DFT results

ZnSnO$_2$ in P4mm (on the lattice of CdSnO2) was studied in PBEsol+D3, where its calculated energy gap equals 1.4 eV.